With AM05, we obtain for LuNiZn4 intermetallic (space group P-6m2) (remark: doubtful: it includes the strain energy of another functional's geometry) an E_f of -0.3 eV atom⁻¹.
Calculations on the lutetium niobium oxide LuNbO4 (space group Cmcm) with r²SCAN yield an E_f of -3.3 eV atom⁻¹.